r2SCAN predicts that the (110) surface of Cu2HgSiTe2S2 (space group C2) (remark: may be polar) has a surface energy per unit area of 0.40 J/m².
r2SCAN predicts that an orthorhombic Zr6Ni7Sn6(041) slab (space group #21) has a surface energy per unit area of 1.94 J/m².
r²SCAN+rVV10 gives a trigonal Cs3Y6Sb2AsTe6(0001) slab (space group #162) a surface energy per unit area of 0.48 J/m².
r2SCAN predicts that the (02-21) surface of GeSi (space group R-3m) has a surface energy per unit area of 1.39 J/m².
r2SCAN predicts that a hexagonal W3Pt3C2(0001) slab (space group #187) has a surface energy per unit area of 1.67 J/m².
r2SCAN gives an orthorhombic Ti3MoN4(021) slab (space group #65) a surface energy per unit area of 1.33 J/m².
r²SCAN+rVV10 predicts that a tetragonal Mg34SiTe36(100) slab (space group #115) has a surface energy per unit area of 0.47 J/m².
r2SCAN predicts that an orthorhombic Lu2SnO(150) slab (space group #63) has a surface energy per unit area of 1.04 J/m².